monoclinic PaTlGeO₅ in No. 15 was studied in r2SCAN shifted to the HSE06 gap, where its static refractive index n(0) equals 1.96, its high-frequency dielectric constant equals 3.86, its n(589 nm) equals 2.01, its birefringence Δn at long wavelengths equals 0.031, its refractive-index anisotropy at 589 nm equals 0.032 and its Abbe no. equals 31.
rhombohedral silver chromium disulfide (AgCrS₂) in No. 166 was studied in r2SCAN shifted to the HSE06 gap, where its static refractive index n(0) equals 2.80, its high-frequency dielectric constant equals 7.85, its n(589 nm) equals 3.15, its birefringence Δn at long wavelengths equals 0.082, its refractive-index anisotropy at 589 nm equals 0.045 and its photon energy hν at the 1 per micron onset of direct absorption equals 2.52 eV.